Computed values

crystal & space group & case & functional & remark & substitution energy [eV] \\
\hline
C & Ia-3 & Ga substituting for C, 1 in 32 & PW91 & doubtful: it includes the strain energy of another functional's geometry & 6.84 \\
Na2Te & Pnma & P substituting for Te, 1 in 8 & PET-OMat-S (machine-learned potential) & - & 2.53 \\
rhombohedral BTO & R3m & point defect Zr(Ti), under +1% of biaxial strain in the (0001) plane, 1 in 7 & rev-vdW-DF2 & doubtful: it includes the strain energy of another functional's geometry & -0.83 \\
2H-AuAlO2 & P63/mmc & point defect Si(Al), 1 in 8 & DFT (PBE) & doubtful & 1.95 \\
ZrZnP & P31m & As substituting for P (next to 3 Zn and 6 Zr), 1 in 9 & DFT-LDA & doubtful: it includes the strain energy of another functional's geometry & 0.48 \\
CdInAlO4 & R3m & point defect Pb(Al), 1 in 4 & DFT (PBE) & - & 5.65 \\
cubic perovskite potassium nickel trifluoride & - & point defect Tl(K), 1 in 6 & DFT (PBEsol) & - & 2.48 \\
TaSiAs & P4/nmm & Nb substituting for Ta, 1 in 8 & PET-OMat-S (machine-learned potential) & - & -0.26 \\
CuAgGa2Se4 & I-4 & point defect Pd(Cu), 1 in 4 & r2SCAN meta-GGA & - & 0.88 \\
CuAu-type copper gallium selenide & - & point defect Si(Ga), 1 in 8 & DFT (PBEsol) & - & 1.52 \\
alpha-lithium nitridoborate & - & point defect Si(B), 1 in 4 & DFT (PBEsol) & - & 2.79 \\
hcp gold & - & point defect Pt(Au), 1 in 36 & DFT (PBE) & - & 0.12 \\
Hf3As2S3 & P-62m & P substituting for As, 1 in 6 & DFT (PBE) & - & -0.13 \\
MgY2S4 & I41/amd & point defect Pb(Y), 1 in 8 & DFT (PBE) & doubtful: it includes the strain energy of another functional's geometry & 5.15 \\
Cu2GaAlO4 & P-3m1 & point defect Si(Ga), 1 in 4 & MACE-MPA-0 (machine-learned potential) & - & -1.45 \\
orthorhombic MgGeN2 & Pna21 & Cu substituting for Mg, 1 in 8 & DFT-LDA & - & 3.94 \\